r2SCAN gives chalcopyrite BeSnP2 (remark: without LO-TO splitting) a highest-frequency Γ mode without LO–TO splitting of 569 cm^-1.
PBEsol gives Ba2InAlO5 in Imma (remark: without LO-TO splitting) a highest-frequency Γ mode without LO–TO splitting of 807 cm^-1.
vdW-DF2 predicts that SrPdH4 in Immm (remark: without LO-TO splitting) has a highest-frequency Γ mode without LO–TO splitting of 1831 cm^-1.
r2SCAN+D3(BJ) predicts that TiMoS3Se in P3m1 (uniaxial [11-20] strain of +2.25%, laterally clamped) (remark: without LO-TO splitting) has a highest-frequency Γ mode without LO–TO splitting of 421 cm^-1.
r2SCAN+rVV10 predicts that ZrPbPtS6 in P3m1 (remark: without LO-TO splitting) has a highest-frequency Γ mode without LO–TO splitting of 344 cm^-1.
r2SCAN gives Cs2HfF6 in P-3m1 (remark: without LO-TO splitting) a highest-frequency Γ mode without LO–TO splitting of 581 cm^-1.
HSE06 gives NiNbP2 in P63/mmc (remark: without LO-TO splitting) a highest-frequency Γ mode without LO–TO splitting of 374 cm^-1.
PBEsol gives Sr2OPo in P4/nmm (remark: without LO-TO splitting) a highest-frequency Γ mode without LO–TO splitting of 382 cm^-1.
r2SCAN gives SbNbO4 in Cmc21 ((001) plane strained biaxially by +0.8%) (remark: without LO-TO splitting) a highest-frequency Γ mode without LO–TO splitting of 880 cm^-1.
r2SCAN predicts that ordered In0.5Al0.5Sb in P-4m2 (remark: without LO-TO splitting) has a highest-frequency Γ mode without LO–TO splitting of 322 cm^-1.
PET-OMat-S (machine-learned potential) predicts that MgBiSe2Br in C2/m (remark: without LO-TO splitting) has a highest-frequency Γ mode without LO–TO splitting of 264 cm^-1.
PBEsol predicts that CaCu2As2 in P-3m1 (remark: without LO-TO splitting) has a highest-frequency Γ mode without LO–TO splitting of 239 cm^-1.